According to r2SCAN, a Mo<sub>i</sub> center in monoclinic hafnium(IV) oxide (#14) (total spin moment of 1 μB in the +3 charge state and 2 μB in the +2 charge state, with a metastable structure in the +3 charge state) (remark: such energies were too low in their lab check) has a vertical transition energy for radiative electron capture, initial charge state +3 of 1.82 eV and a vertical photoionization energy for electron emission from charge state +2 of 3.60 eV.